Calculated properties

formula, system, functional, remark, cell volume times rms matrix element of the dopant potential between valence states separated by 0.60 Å⁻¹ and lying 0.28 eV from the band edge [eV Å³]
InAs (F-43m) at a substitutional Be doping level of 6.6×10²⁰ cm⁻³ (In-site dopant fraction x = 3.7%), "neutral dopants in a periodic supercell, lattice constants fixed at the undoped r2SCAN+rVV10 values, without SOC", DFT-r2SCAN, not checked against measurements, 5